Calculated properties

Task: estimate the r2SCAN+rVV10 result for monoclinic HBr3 in P21.
Answer: volume per atom 26.6 Å³ per atom